[transition-state theory on r2SCAN+rVV10] clean Ru(0001), reaction [C3H7O]* + Ru(EtCp)2 → EtCp* + [C3H7O]Ru(EtCp) (Ru(EtCp)2 = bis(ethylcyclopentadienyl)ruthenium) at a full inhibitor layer of isopropanol (bound by iPrOH → C3H7O* + ½ H2; 3.8 per nm²), supercell area 1.57 nm², p_gas = 10 Pa (remark: not checked against measurements; from a constrained structure, not a true saddle; the products lie above the transition state; the top may be a constrained point on the way into the layer; with estimated vibrations): log10 of the pre-exponential factor for the reaction from the adsorbed state in s⁻¹ at 250 °C = 12.8, log k (base 10, k in s⁻¹) for the surface reaction from the adsorbed state at 250 °C = -4.6
[transition-state theory on r2SCAN+rVV10] bare W(110), reaction [C4H10N]* + Hf(NMe2)4 → NMe2* + [C4H10N]Hf(NMe2)3 (Hf(NMe2)4 = tetrakis(dimethylamido)hafnium) at a full inhibitor layer of butylamine (bound by BuNH2 → C4H10N* + ½ H2; 6.1 per nm²), 1.48 nm² cell, gas at 10 Pa (remark: not checked against measurements; an inhibitor lifts off the surface, over an unknown barrier; from a constrained structure, not a true saddle; with estimated vibrations): log10 of the pre-exponential factor for the reaction from the adsorbed state in s⁻¹ at 250 °C = 8.5, log k (base 10, k in s⁻¹) for the surface reaction from the adsorbed state at 250 °C = -62.8
[transition-state theory on r2SCAN+rVV10] amorphous SiO2 with 4.1 OH per nm², reaction [C5H13O2Si]* + Mo(cht)(CO)3 → [C5H13O2Si]Mo(cht)(CO)2* + CO (Mo(cht)(CO)3 = tricarbonyl(cycloheptatriene)molybdenum) at a full inhibitor layer of trimethoxy(propyl)silane (bound by Si(nPr)(OMe)3 + H* → SiC5H13O2* + CH4O; 2.8 per nm²), less one molecule per cell,, 1.45 nm² cell, gas at 10 Pa (remark: not checked against measurements; from a constrained structure, not a true saddle; one patch of a glass that a learned potential made; the constraint may raise the top; the slab has a lower form; with estimated vibrations): log10 of the pre-exponential factor for the reaction from the adsorbed state in s⁻¹ at 250 °C = 12.6, log k (base 10, k in s⁻¹) for the surface reaction from the adsorbed state at 250 °C = -7.2